Calculated properties

Formula  Theory  Result  measured
InₓGa₁₋ₓAs (x = 0.4375)/In₀.₄₃₇₅Al₀.₅Ga₀.₀₆₂₅As₀.₂₅P₀.₇₅ interface on a (001) GaAs substrate  HSE06+SOC  conduction band offset E_c(In₀.₄₃₇₅Al₀.₅Ga₀.₀₆₂₅As₀.₂₅P₀.₇₅) − E_c(In₀.₄₃₇₅Ga₀.₅₆₂₅As) 0.539 eV; valence band offset E_v(In₀.₄₃₇₅Ga₀.₅₆₂₅As) − E_v(In₀.₄₃₇₅Al₀.₅Ga₀.₀₆₂₅As₀.₂₅P₀.₇₅) 0.755 eV; calculated energy gap of In₀.₄₃₇₅Ga₀.₅₆₂₅As 0.784 eV; calculated energy gap of In₀.₄₃₇₅Al₀.₅Ga₀.₀₆₂₅As₀.₂₅P₀.₇₅ 2.08 eV  -
Hg0.375Zn0.3125Mg0.3125S/CdS on GaAs(001)  HSE06+SOC  conduction band offset E_c(CdS) − E_c(Hg₀.₃₇₅Zn₀.₃₁₂₅Mg₀.₃₁₂₅S) -0.134 eV; valence band offset E_v(Hg₀.₃₇₅Zn₀.₃₁₂₅Mg₀.₃₁₂₅S) − E_v(CdS) -0.0424 eV; calculated energy gap of Hg₀.₃₇₅Zn₀.₃₁₂₅Mg₀.₃₁₂₅S 2.22 eV; calculated energy gap of CdS 2.04 eV  -
GaAs/AlAs interface on a (001) GaAs₀.₇₅P₀.₂₅ substrate  HSE06+SOC  conduction band offset E_c(AlAs) − E_c(GaAs) -0.0706 eV; valence band offset E_v(GaAs) − E_v(AlAs) 0.597 eV; calculated energy gap of GaAs 1.36 eV; calculated energy gap of AlAs 1.89 eV  the interface of GaAs with AlAs: conduction band offset = 0.29 eV (AlAs's edge is the higher, 300 K), valence band offset = 0.56 eV (GaAs's edge is the higher)
InₓGa₁₋ₓAs (x = 0.9375)/In₀.₈₁₂₅Al₀.₁₈₇₅As₀.₅₆₂₅P₀.₄₃₇₅ interface on a (001) In₀.₇₅Al₀.₂₅As substrate  HSE06+SOC  conduction band offset E_c(In₀.₈₁₂₅Al₀.₁₈₇₅As₀.₅₆₂₅P₀.₄₃₇₅) − E_c(In₀.₉₃₇₅Ga₀.₀₆₂₅As) 0.450 eV; valence band offset E_v(In₀.₉₃₇₅Ga₀.₀₆₂₅As) − E_v(In₀.₈₁₂₅Al₀.₁₈₇₅As₀.₅₆₂₅P₀.₄₃₇₅) 0.293 eV; calculated energy gap of In₀.₉₃₇₅Ga₀.₀₆₂₅As 0.333 eV; calculated energy gap of In₀.₈₁₂₅Al₀.₁₈₇₅As₀.₅₆₂₅P₀.₄₃₇₅ 1.08 eV  -